- Pd1 Si1 Ti4 (P-6m2): DFT (PBEsol) electronic density of states near the Fermi level (within about 0.2 eV) 0.936 states/eV per atom
- CeSn3 (Pm-3m): r2SCAN+D3(BJ) electronic density of states near the Fermi level (within about 0.2 eV) 1.300 states/eV per atom
- (100) Co1 Ni1 Si4 surface (C2/m), slab thickness = 6.2 Å: DFT (r2SCAN) (remark: doubtful) electronic density of states near the Fermi level (within about 0.2 eV) 0.219 states/eV per atom
- (10-10) delta′-niobium nitride surface (P63/mmc), slab thickness = 12.8 Å: DFT-LDA electronic density of states near the Fermi level (within about 0.2 eV) 0.452 states/eV per atom
- (110) B11 TiAg surface, slab thickness = 4.1 Å: DFT-LDA electronic density of states near the Fermi level (within about 0.2 eV) 1.251 states/eV per atom
- Ag2 La1 Mg1, (110) slab, slab thickness of about 10 Å, indexed in the ordered cell, La atoms nearest the surface replaced with Ca: DFT (r2SCAN) electronic density of states near the Fermi level (within about 0.2 eV) 0.552 states/eV per atom
- As1 Hg2 I1 (R3m): DFT-LDA electronic density of states near the Fermi level (within about 0.2 eV) 0.101 states/eV per atom
- CaMgGe2Si2 (R3m), (11-20) surface, 5.8 Å film: DFT (PBEsol) electronic density of states near the Fermi level (within about 0.2 eV) 0.532 states/eV per atom
- palladium monosilicide (P4/nmm): DFT (PBE) electronic density of states near the Fermi level (within about 0.2 eV) 0.253 states/eV per atom, average Fermi velocity 7.057 10⁵ m/s
- V1 W2, (001) slab, t_film ≈ 13 Å, surface ∥ parent {110}_cubic, outermost W → Cr: WC electronic density of states near the Fermi level (within about 0.2 eV) 0.891 states/eV per atom
- (100) praseodymium oxychloride surface (P4/nmm), slab thickness = 3.9 Å: DFT-LDA electronic density of states near the Fermi level (within about 0.2 eV) 3.228 states/eV per atom, spin polarization ratio near the Fermi energy 100 %, largest atomic spin magnetic moment 1.895 μB
- GeSi4C (Imm2): DFT-LDA electronic density of states near the Fermi level (within about 0.2 eV) 0.050 states/eV per atom
- vanadium diantimonide (I4/mcm): DFT (r2SCAN) electronic density of states near the Fermi level (within about 0.2 eV) 0.689 states/eV per atom
- (10-10) zirconium nitride surface (P63/mmc), slab thickness = 8.2 Å: DFT (r2SCAN) (remark: doubtful) electronic density of states near the Fermi level (within about 0.2 eV) 0.318 states/eV per atom
- Mn2CoNi (P4/mmm), (110) surface, 8.1 Å film: DFT (PBEsol) electronic density of states near the Fermi level (within about 0.2 eV) 1.123 states/eV per atom, spin polarization ratio near the Fermi energy 34.79 %, largest atomic spin magnetic moment 3.281 μB
- MnP-type NiSi (Pnma), (001) surface, 11.0 Å film: r2SCAN+rVV10 electronic density of states near the Fermi level (within about 0.2 eV) 0.347 states/eV per atom
- 6R-tantalum disulfide, atomically thin sheet, 2 layers thick: rev-vdW-DF2 electronic density of states near the Fermi level (within about 0.2 eV) 0.613 states/eV per atom
- PdAuSn8 (C222): DFT (PBEsol) electronic density of states near the Fermi level (within about 0.2 eV) 0.386 states/eV per atom, GH 22.89 GPa, E_Hill 61.48 GPa
- (001) MnP-type rhodium germanide surface, slab thickness = 6.5 Å: vdW-DF-cx (remark: doubtful) electronic density of states near the Fermi level (within about 0.2 eV) 0.331 states/eV per atom
- Hf1 Ni4 W1, (100) slab, approximately 8 Å in thickness, {001}-oriented with respect to the parent tetragonal axes: WC electronic density of states near the Fermi level (within about 0.2 eV) 0.906 states/eV per atom
- ZrTiN2 (R-3m), (10-10) surface, 3.6 Å film: DFT (PBEsol) electronic density of states near the Fermi level (within about 0.2 eV) 0.666 states/eV per atom
- (110) CsCl-type AuMg surface, slab thickness = 4.6 Å: LDA (VWN) electronic density of states near the Fermi level (within about 0.2 eV) 0.524 states/eV per atom
- (110) In1 N2 Y1 surface (P4/mmm), slab thickness = 4.8 Å: DFT-LDA (remark: doubtful) electronic density of states near the Fermi level (within about 0.2 eV) 0.104 states/eV per atom
- Nb3 Ta1 (Fm-3m): DFT (PBEsol) electronic density of states near the Fermi level (within about 0.2 eV) 1.458 states/eV per atom, average Fermi velocity 5.364 10⁵ m/s
- RbC8 (P6/mmm), (10-10) surface, 12.9 Å film: DFT (PBE) electronic density of states near the Fermi level (within about 0.2 eV) 0.460 states/eV per atom
- RhPt (P4/mmm), (110) surface, 7.7 Å film: DFT (PBE) electronic density of states near the Fermi level (within about 0.2 eV) 1.596 states/eV per atom
- (11-20) Co1 Ni1 surface (R-3m), slab thickness = 3.7 Å: DFT (PBEsol) electronic density of states near the Fermi level (within about 0.2 eV) 1.527 states/eV per atom, largest atomic spin magnetic moment 1.922 μB
- (110) Heusler MnCo2Sb surface (Fm-3m), slab thickness = 6.3 Å: r2SCAN+rVV10 electronic density of states near the Fermi level (within about 0.2 eV) 0.608 states/eV per atom, spin polarization ratio near the Fermi energy -1.04 %, largest atomic spin magnetic moment 3.829 μB
- (110) iron surface (Fm-3m), slab thickness = 7.2 Å: DFT (PBEsol) (remark: doubtful) electronic density of states near the Fermi level (within about 0.2 eV) 1.968 states/eV per atom
- Sb1 Se2 Te2 Ti1 (Pm): DFT (PBE) electronic density of states near the Fermi level (within about 0.2 eV) 0.376 states/eV per atom
- PdSn4 (Ccce), (110) surface, 8.6 Å film: DFT (PBEsol) (remark: doubtful) electronic density of states near the Fermi level (within about 0.2 eV) 0.465 states/eV per atom
- (010) Co1 Na2 O4 Ru1 surface (C2/m), slab thickness = 7.6 Å: DFT (PBEsol) electronic density of states near the Fermi level (within about 0.2 eV) 0.505 states/eV per atom, spin polarization ratio near the Fermi energy -52.15 %, largest atomic spin magnetic moment 2.570 μB